First-principles data

* Au4Sn (space group C2/m): r2SCAN+rVV10 shear modulus 14 GPa, Young's modulus 41 GPa
* YNiAl₃ (space group #62): DFT-r2SCAN (remark: +4.21 eV on another face) adsorption energy of C less that of O by r2SCAN 3.98 eV
* Ni₃SiB (311̄) (space group #12), ISPIN = 1: DFT-r2SCAN surface energy 1.54 J/m²
* Zr2TiGaC2 (space group P63/mmc): DFT-r2SCAN computed band gap 0.00 eV
* Y₁₅Ag₁₆SbSe₃₂ (010) (space group #1): DFT-PBEsol surface energy 0.49 J/m²
* Zr₁₀Ga₃Bi₃ (space group #189): DFT-r2SCAN surface energy of the lowest termination of the easiest face 0.68 J/m², work function of the lowest termination of the easiest face 3.97 eV
* SrRh (space group #166): DFT-r2SCAN density 4.77 g/cm³, energy above competing phases 12 meV/atom, cohesive energy 3.85 eV/atom, states at Fermi level 0.88 per eV per atom
* Hg2CdTe2Se (space group Cmc21): r2SCAN+rVV10 density 7.20 g/cm³, energy above competing phases 36 meV/atom, cohesive energy 2.07 eV/atom, states at Fermi level 0.00 per eV per atom
* HfMoO₄ (space group #12): a search for hops corrected in HSE06 (with a learned potential, which alone relaxed some or all structures) migration barrier for interstitial Cu along the easiest path, by HSE06 0.259 eV
* CdVO₃ (space group #62), neutral oxygen-site vacancy: DFT-r2SCAN change of the net moment by a vacancy 0.00 μB
* Hf₅CN₄ (space group #166): DFT-r2SCAN volume 11.8 Å³ per atom
* MgMnSi2O6 (space group C2/c): r2SCAN+U volume 11.4 Å³ per atom